Computed values

According to MACE-MPA-0 (machine-learned potential), Sr3ZrAl2O9 [P-3m1] has an elastic modulus C$_{44}$ of 73.52 GPa, a Hill-averaged Poisson ratio of 0.305, a polycrystalline longitudinal sound velocity of 7.002 km s⁻¹, a polycrystalline transverse sound velocity of 3.706 km s⁻¹ and an elastic Debye temperature θ$_{D}$ of 532.9 K.
According to PBEsol+DMFT, rock-salt TiN [Fm-3m] has a maximum long-time d-shell magnetic moment in the paramagnetic phase of 0.097 Bohr magnetons, a largest instantaneous d-shell moment m$_{inst}$ of 1.426 Bohr magnetons and a mass enhancement m*/m of 1.183.
According to PBEsol, Ga$_{3}$AlN$_{4}$ [R3m] has an enthalpy of formation of -0.80 eV atom⁻¹.
At the r2SCAN level, SrAl$_{4}$ [I4/mmm] shows a volume per atom of 21.9 Å3/atom.